- Co2GaSb in C2/m: r2SCAN crystal density 8.73 g/cm3, E_compound − E_competing phases 115 meV/atom, cohesive energy per atom 3.74 eV atom⁻¹, Fermi-level density of states 0.45 per eV per atom
- CePd4Al8 in I4/mmm: r2SCAN mean atomic volume 16 Å3/atom